DFT results

compound & space group & functional & heat of formation [eV/atom] \\
\hline
Ca$_{4}$In$_{2}$Ga$_{2}$PN$_{3}$ & I4mm, no. 107 & r²SCAN & -0.74 \\